Simulation summary

Formula	Symmetry	Theory	Result
InAu₃Sb	Cmcm, No. 63	r2SCAN	unscreened intraband plasma energy 4.81 eV; minimum principal-axis bare plasma energy ħω_p,min 3.38 eV; lowest-energy plasmon 10.51 eV; negative of the ratio of the real to the imaginary part of the permittivity at 633 nm 0.36; solar absorptivity of the opaque material 36 %; light transmittance τv of a 10 nm layer 25 %
NaClF5	Cmcm	r2SCAN	unscreened intraband plasma energy 2.78 eV; minimum principal-axis bare plasma energy ħω_p,min 0.03 eV; lowest-energy plasmon 3.05 eV; interband transition threshold 3.42 eV; photon-energy span of the clear window above the plasmon 0.36 eV; solar absorptivity of the opaque material 67 %
ScZrFeCu	F-43m	r2SCAN	unscreened intraband plasma energy 4.83 eV; lowest-energy plasmon 13.92 eV; negative of the ratio of the real to the imaginary part of the permittivity at 633 nm 0.29; solar absorptivity of the opaque material 42 %; light transmittance τv of a 10 nm layer 35 %; mean imaginary part of the interband dielectric function from 800 to 2500 nm 30
IrRh₁₄Mg	P4/mmm, No. 123	r2SCAN	unscreened intraband plasma energy 6.06 eV; minimum principal-axis bare plasma energy ħω_p,min 5.61 eV; lowest-energy plasmon 8.85 eV; negative of the ratio of the real to the imaginary part of the permittivity at 633 nm 1.3; solar absorptivity of the opaque material 17 %; light transmittance τv of a 10 nm layer 12 %